Simulation summary

Formula & Case & Functional & Remark & ΔE‡_rev (adsorbed products → TS) [eV] \\
\hline
dimerized Ge(100)-(2×1) with one terminal Ge-Br bond per dimer atom & etch step (*Ge)GeBr3 + HBr(g) → *GeH + GeBr4(g) (HBr breaking the last Ge-Ge back bond; once the site has reacted with 2 Br2), 1.28 nm² surface cell & RPBE//r²SCAN+rVV10 & r2SCAN+rVV10 missed its lab check on barriers; a barrierless path may exist; a higher saddle may lie on the way; includes the strain of a crowded layer; may include the relief of strain in an etched pit; other bonds change too; the saddle covers only a later part of the step; the saddle covers only part of the step & 2.87 \\